DFT results

Q: What does hybrid DFT (HSE06) give for KLiSe (Pnma)?
A: The total magnetic moment per atom is 0.00 μB/atom.

Q: What does DFT (r2SCAN) give for As2SeS2 (No. 8)?
A: The total magnetic moment per atom is 0.00 μB/atom.

Task: estimate the DFT (PBE) result for SrNiGe (Pnma).
Answer: total magnetic moment per atom 0.00 μB/atom

Task: estimate the DFT (r2SCAN) result for Zr6Co16Ge7 (No. 225).
Answer: total magnetic moment per atom 0.00 μB/atom

Q: What does r²SCAN+rVV10 give for BiAl4Se5 (No. 1)?
A: The total magnetic moment per atom is 0.00 μB/atom.

Task: estimate the DFT (r2SCAN) result for Cu3Mo2Cl9 (No. 8).
Answer: total magnetic moment per atom 0.00 μB/atom

Task: estimate the r²SCAN+rVV10 result for LaO2H (No. 140).
Answer: total magnetic moment per atom 0.00 μB/atom

Q: What does DFT (r2SCAN) give for gamma-calcium sulfate (No. 180)?
A: The total magnetic moment per atom is 0.00 μB/atom.

Q: What does DFT (PBE) give for Ta6Cu4Al3 (No. 12)?
A: The total magnetic moment per atom is 0.00 μB/atom.

Task: estimate the DFT (r2SCAN) result for RbLiZnBr4 (No. 82).
Answer: total magnetic moment per atom 0.00 μB/atom

Q: What does hybrid DFT (HSE06) give for Li2TiGeO5 (No. 129)?
A: The total magnetic moment per atom is 0.00 μB/atom.

Task: estimate the DFT (r2SCAN) result for Y2ZrGe2 (No. 127) (remark: the magnetic order is undecided).
Answer: total magnetic moment per atom 0.00 μB/atom